Simulation summary

Calculations on IrFe5 (No. 123) with PBEsol yield an average DOS within approximately ±0.2 eV of the Fermi level of 1.063 states/eV per atom, a spin polarization around the Fermi energy of 12.38 %, a G_VRH of 103.8 GPa, a VRH-averaged elastic modulus E of 266.6 GPa, a c11 of 284.4 GPa and a c12 of 131.5 GPa.